crystal  symmetry  system  functional  remark  ΔE relative to the P3̄m1 ordered structure (33% unlike pairs) [meV atom⁻¹]
Sc₂AlN₃  P3̄m1  P3m1 atomic arrangement with 33% mixed pairs  MACE-MPA-0 (machine-learned potential)  -  -2.942
Pb₂GeSe₃  P3m1  P3m1 atomic arrangement with 17% mixed pairs  revPBE  doubtful: it includes the strain energy of another functional's geometry  2.560